Task: estimate the DFT-r2SCAN result for the (10-10) surface of IrF3 (R-3c) (4.3 Å film).
Answer: surface energy per unit area 1.11 J/m^2